Computed values

gadolinium bismuth oxide (GdBiO4) [P21/c] by DFT-r2SCAN (remark: doubtful) => harmonic average of the effective mass of holes over crystal directions 3.925 mₑ
WRhPt intermetallic [Imm2] by PET-OMat-S (machine-learned potential) => modulus of rigidity (Hill average) 132.9 GPa, isotropic Young's modulus in the Voigt–Reuss–Hill (VRH) scheme 344.4 GPa, Voigt-Reuss-Hill Poisson ratio ν_VRH 0.296, vL (polycrystal) 5.082 km s⁻¹, S-wave velocity of the polycrystalline material 2.736 km s⁻¹, elastic Debye temperature θD 368.5 K
Ga (110) [Cmcm], d_slab = 10.5 Å by DFT (LDA) => N(E) within ~0.4 eV of EF 0.402 states/eV per atom
ruthenium phosphide (RuP3) [P-1], (001) surface plane, d_slab = 18.1 Å by HSEsol => theoretical energy gap 0.00 eV
Fe6Co intermetallic [R-3], (11-20) surface plane, d_slab = 15.7 Å by DFT (LDA) => net magnetization 2.26 Bohr magnetons per atom
NaBeAs [P63/mmc] by DFT-HSE06 => theoretical largest eigenvalue gap in the neighborhood of the Fermi level 1.979 eV, theoretical gap between the highest occupied and lowest unoccupied levels 1.979 eV
HgAg2GeSe4 (100) [I-42m], d_slab = 14.7 Å by optPBE-vdW (remark: doubtful: it includes the strain energy of another functional's geometry) => surface energy 0.45 J/m²
Ca3Cu2O5 [Immm], neutral Cu vacancy, 50-atom cell, from the pure elements by DFT-PBEsol => energy of formation 1.16 eV
A15 IrMo3, Sn_Ir defect, site fraction 1/8 by r2SCAN+SOC => N(E) within ~0.4 eV of EF 0.964 states/eV per atom
CsRb3TeSSe4 [Cm] by WC (remark: doubtful: it includes the strain energy of another functional's geometry) => enthalpy of mixing ΔH_mix from the Cm end members Rb4TeSSe4 and Cs4TeSSe4 -0.066 meV/atom
BiCa4Te2Br [I4/mmm], As_Bi defect, site fraction 1/5 by DFT-HSE06 => theoretical largest eigenvalue gap in the neighborhood of the Fermi level 1.847 eV, theoretical gap between the highest occupied and lowest unoccupied levels 1.847 eV
Sc2InSe [P63/mmc] by DFT-PBEsol => bulk elastic modulus 76 GPa
Ag2SiSe3 [Cmc21], (100) surface, 18.0 Å film by DFT-PBEsol => E_vac − E_CBM 4.37 eV
scandium indium sulfide (Sc2InS), (11-20) slab, ≈9-Å-thick layer with the outermost S substituted by Te, indices in the ordered crystal's lattice basis by MS-PBEl => N(E) within ~0.2 eV of EF 0.709 states/eV per atom
sodium cobalt fluoride (NaCoF3) [Pnma] by r2SCAN+rVV10 (remark: not the ground state) => net magnetization 0.60 Bohr magnetons per atom
beta-Al9Mn3Si by PBEsol+DMFT => largest screened d-shell local moment in the paramagnetic phase 0.846 Bohr magnetons, largest instantaneous d-shell magnetic moment 2.063 Bohr magnetons